Computed values

Zn2InAl3O8 (R-3m), at 12 GPa by GGA-PBE -> CBM effective mass 0.31 mₑ
CoAg3 (Pmm2) by GGA-PBEsol -> cell parameter a 2.730 Å, unit cell dimension b 4.586 Å, cell length c 4.874 Å, volumetric mass density 10.41 g/cc, mean nearest-neighbour (NN) spacing 2.730 Å
NiCo3Si4 (R3), -3% equibiaxial strain in (0001) by GFN1-xTB (tight binding) -> energy relative to the unstrained structure 15.95 meV/atom, mean in-plane stress σ_∥ (positive = tensile) -7.289 GPa
SnSi2 (P-3m1) by GGA-PBEsol -> density of states within about 0.2 eV of the Fermi energy 0.271 states/eV per atom
PI3 (R-3), at 8 GPa by r²SCAN+D3(BJ) -> cell parameter a 6.521 Å, cell length c 18.19 Å, volumetric mass density 6.124 g/cc, volumetric strain -29.52 % [expt.: PI3 (hexagonal, P63) at ambient pressure: density 4.18 g/cm³ (X-ray density)]
Sc5AlN6 (C2/m), -0.8% biaxial strain in the (001) plane by PET-OMAD-S (machine-learned potential) -> average volume per atom 10.6 A^3/atom
NbAg3S4 (P-43m) by GW (G0W0@PBE) -> theoretical E_g (direct) 3.224 eV
ZnHgCdTe3 (P3m1) by Stillinger-Weber (force field) -> VRH shear modulus G 17.92 GPa, polycrystalline Young's modulus (Hill) 47.64 GPa, C11 76.82 GPa, C12 35.68 GPa, C13 30.86 GPa, C33 70.67 GPa
NbAlCa2O6 (P4/mmm) by GGA-PBEsol (remark: doubtful) -> orientationally averaged effective hole mass (harmonic average) 1.176 mₑ
Rb2Au2I5Cl (Cm), -1% biaxial strain in the (100) plane by HSE06@PBE -> theoretical bandgap 0.93 eV
Sn2SSe, sheet, +2.4% uniaxial strain along a shortest lattice vector by GGA-PBE -> energy relative to the unstrained structure 2.695 meV/atom, uniaxial stress as force per unit width (positive for tension) 0.806 N/m
ordered Sn0.8Ge0.2Se0.2Te0.8 (R3m) by GGA-PBEsol -> volumetric mass density 6.475 g/cc, mean nearest-neighbour (NN) spacing 2.992 Å, cell parameter a 4.338 Å, cell length c 53.67 Å, Sn-site bond length averaged over the 6 nearest neighbours 3.118 Å